Crystal	Symmetry	Functional	Result
Al4Si	I4/m	r2SCAN meta-GGA	E_form 0.12 eV atom⁻¹
ZnTiMoO6	Pbcn	r²SCANh	magnetic moment per atom 0.00 Bohr magnetons per atom
Cu3GaAl2O6	P-3m1	r2SCAN meta-GGA	volumetric mass density 5.55 g/cm³; energy relative to competing phases 9 meV atom⁻¹; cohesive energy 5.25 eV atom⁻¹
GdFeNi4	Cmmm	r2SCAN meta-GGA	volumetric mass density 9.02 g/cm³; energy relative to competing phases -17 meV atom⁻¹; cohesive energy 4.82 eV atom⁻¹; density of states at the Fermi energy 0.49 per eV per atom